When cubic TiPtCu4 [#216] is calculated with EAM (force field), the shear modulus (Hill average) is 66.56 GPa, the Young's modulus (Hill average) is 176.1 GPa, the elastic constant C11 is 238.7 GPa, the elastic constant C12 is 129.4 GPa, the elastic constant C44 is 75.95 GPa and the Poisson's ratio (Hill average) is 0.323. We ran PET-OMAD-S+D3(BJ) (machine-learned potential) on hexagonal LiCaBi [#186] and found that its shear modulus (Hill average) is 8.95 GPa, its Young's modulus (Hill average) is 24.16 GPa, its elastic constant C11 is 50.58 GPa, its elastic constant C12 is 18.39 GPa, its elastic constant C13 is 17.85 GPa and its elastic constant C33 is 35.49 GPa. When RbNa2BN2 [I4/mmm] is calculated with PET-MAD-S 1.6 (machine-learned potential), the shear modulus (Hill average) is 18.93 GPa, the Young's modulus (Hill average) is 49.79 GPa, the elastic constant C11 is 81.42 GPa, the elastic constant C12 is 22.21 GPa, the elastic constant C13 is 30.66 GPa and the elastic constant C33 is 74.43 GPa. When orthorhombic RuCu2Al [#47] is calculated with PET-OMAD-S (machine-learned potential), the shear modulus (Hill average) is 75.70 GPa, the Young's modulus (Hill average) is 198.5 GPa, the Poisson's ratio (Hill average) is 0.311, the longitudinal speed of sound in a polycrystal is 5.683 km/s, the transverse speed of sound in a polycrystal is 2.975 km/s and the elastic Debye temperature is 428.2 K. When orthorhombic K5ClI4 [#71] is calculated with PET-MAD-S 1.6 (machine-learned potential), the shear modulus (Hill average) is 7.49 GPa, the Young's modulus (Hill average) is 18.78 GPa, the Poisson's ratio (Hill average) is 0.254, the longitudinal speed of sound in a polycrystal is 2.773 km/s, the transverse speed of sound in a polycrystal is 1.591 km/s and the elastic Debye temperature is 152.0 K. When cubic CaMgIn2 [#225] is calculated with SevenNet-l3i5 (machine-learned potential), the shear modulus (Hill average) is 6.56 GPa, the Young's modulus (Hill average) is 18.61 GPa, the elastic constant C11 is 40.88 GPa, the elastic constant C12 is 36.18 GPa, the elastic constant C44 is 12.65 GPa and the Poisson's ratio (Hill average) is 0.418. When tetragonal KNaLiVSe4 [#82] is calculated with PBEsol, the shear modulus (Hill average) is 5.38 GPa, the Young's modulus (Hill average) is 14.92 GPa, the highest zone-centre vibration of the computed cell is 364.0 cm⁻¹, the Poisson's ratio (Hill average) is 0.387, the longitudinal speed of sound in a polycrystal is 2.932 km/s and the transverse speed of sound in a polycrystal is 1.257 km/s. We ran GFN1-xTB (tight binding) on rhombohedral InGa4P5 [#160] and found that its shear modulus (Hill average) is 37.16 GPa, its Young's modulus (Hill average) is 94.86 GPa, its elastic constant C11 is 123.8 GPa, its elastic constant C12 is 44.61 GPa, its elastic constant C13 is 39.57 GPa and its elastic constant C33 is 141.6 GPa. We ran MACE-MPA-0 (machine-learned potential) on hexagonal TiRuGe [#189] (remark: doubtful: it relaxed to a cell whose proportions differ from the given one's by over 8%) and found that its shear modulus (Hill average) is 59.49 GPa, its Young's modulus (Hill average) is 161.0 GPa, its elastic constant C11 is 296.9 GPa, its elastic constant C12 is 143.8 GPa, its elastic constant C13 is 163.3 GPa and its elastic constant C33 is 177.4 GPa. We ran PET-OMat-S (machine-learned potential) on hexagonal MgScZn [#189] and found that its shear modulus (Hill average) is 30.57 GPa, its Young's modulus (Hill average) is 78.36 GPa, its elastic constant C11 is 101.7 GPa, its elastic constant C12 is 25.92 GPa, its elastic constant C13 is 54.48 GPa and its elastic constant C33 is 66.29 GPa. We ran PET-OMat-S (machine-learned potential) on trigonal SrMoAsO6 [#149] and found that its shear modulus (Hill average) is 34.31 GPa, its Young's modulus (Hill average) is 91.97 GPa, its elastic constant C11 is 202.7 GPa, its elastic constant C12 is 133.6 GPa, its elastic constant C13 is 42.91 GPa and its elastic constant C33 is 108.6 GPa. When tetragonal CuTl3As2Se2 [#115] is calculated with PBEsol, the shear modulus (Hill average) is 18.25 GPa, the Young's modulus (Hill average) is 48.85 GPa, the elastic constant C11 is 82.03 GPa, the elastic constant C12 is 28.36 GPa, the elastic constant C13 is 42.80 GPa and the elastic constant C33 is 62.55 GPa.